Crystal	Symmetry	Theory	Result
La10Ge3P3	P-62m	r²SCAN	Fermi-level DOS projected onto La 5d orbitals (per eV per La atom) 1.23; Fermi-level DOS projected onto La 4f orbitals (per eV per La atom) 0.11; Fermi-level DOS projected onto Ge 4s orbitals (per eV per Ge atom) 0.015; Fermi-level DOS projected onto Ge 4p orbitals (per eV per Ge atom) 0.26; Fermi-level DOS projected onto P 3p orbitals (per eV per P atom) 0.091
intermetallic Mn3Zn22	C2/m	r²SCAN	Fermi-level DOS projected onto Mn 3d orbitals (per eV per Mn atom) 0.73; Fermi-level DOS projected onto Zn 3d orbitals (per eV per Zn atom) 0.007
magnesium platinum silicide Mg2PtSi2	P4/mbm	r²SCAN	Fermi-level DOS projected onto Pt 5d orbitals (per eV per Pt atom) 0.18; Fermi-level DOS projected onto Si 3p orbitals (per eV per Si atom) 0.21
intermetallic Mg3Pd2Ga	P4/mmm	r²SCAN	Fermi-level DOS projected onto Pd 4d orbitals (per eV per Pd atom) 0.16; Fermi-level DOS projected onto Ga 4s orbitals (per eV per Ga atom) 0.10; Fermi-level DOS projected onto Ga 4p orbitals (per eV per Ga atom) 0.43
La2Ni15Cu2	R-3m	r²SCAN	Fermi-level DOS projected onto La 5d orbitals (per eV per La atom) 0.25; Fermi-level DOS projected onto La 4f orbitals (per eV per La atom) 0.043; Fermi-level DOS projected onto Ni 3d orbitals (per eV per Ni atom) 1.08; Fermi-level DOS projected onto Cu 3d orbitals (per eV per Cu atom) 0.18
intermetallic SrNi5In	R-3m	r²SCAN	Fermi-level DOS projected onto Sr 4d orbitals (per eV per Sr atom) 0.18; Fermi-level DOS projected onto Ni 3d orbitals (per eV per Ni atom) 0.62; Fermi-level DOS projected onto In 5s orbitals (per eV per In atom) 0.056; Fermi-level DOS projected onto In 5p orbitals (per eV per In atom) 0.26
intermetallic Mg4NiAg	P4/mmm	r²SCAN	Fermi-level DOS projected onto Ni 3d orbitals (per eV per Ni atom) 0.67; Fermi-level DOS projected onto Ag 4d orbitals (per eV per Ag atom) 0.028
niobium palladium arsenide Nb9PdAs7	P-6	r²SCAN	Fermi-level DOS projected onto Nb 4d orbitals (per eV per Nb atom) 0.67; Fermi-level DOS projected onto Pd 4d orbitals (per eV per Pd atom) 0.29; Fermi-level DOS projected onto As 4s orbitals (per eV per As atom) 0.012; Fermi-level DOS projected onto As 4p orbitals (per eV per As atom) 0.085
scandium hafnium rhodium silicide ScHfRh4Si2	Amm2	r²SCAN	Fermi-level DOS projected onto Sc 3d orbitals (per eV per Sc atom) 0.36; Fermi-level DOS projected onto Hf 5d orbitals (per eV per Hf atom) 0.37; Fermi-level DOS projected onto Rh 4d orbitals (per eV per Rh atom) 0.38; Fermi-level DOS projected onto Si 3p orbitals (per eV per Si atom) 0.20
calcium rhodium copper nitride Ca2RhCuN	P4/mmm	r²SCAN	Fermi-level DOS projected onto Ca 3d orbitals (per eV per Ca atom) 0.32; Fermi-level DOS projected onto Rh 4d orbitals (per eV per Rh atom) 0.45; Fermi-level DOS projected onto Cu 3d orbitals (per eV per Cu atom) 0.039; Fermi-level DOS projected onto N 2p orbitals (per eV per N atom) 0.28
LaIn2Bi2	Cmcm	r2SCAN+rVV10	Fermi-level DOS projected onto La 5d orbitals (per eV per La atom) 0.31; Fermi-level DOS projected onto La 4f orbitals (per eV per La atom) 0.10; Fermi-level DOS projected onto In 5s orbitals (per eV per In atom) 0.14; Fermi-level DOS projected onto In 5p orbitals (per eV per In atom) 0.25; Fermi-level DOS projected onto Bi 6s orbitals (per eV per Bi atom) 0.023; Fermi-level DOS projected onto Bi 6p orbitals (per eV per Bi atom) 0.36
intermetallic La3ScAu2	Ibam	r²SCAN	Fermi-level DOS projected onto La 5d orbitals (per eV per La atom) 1.06; Fermi-level DOS projected onto La 4f orbitals (per eV per La atom) 0.12; Fermi-level DOS projected onto Sc 3d orbitals (per eV per Sc atom) 1.03; Fermi-level DOS projected onto Au 5d orbitals (per eV per Au atom) 0.069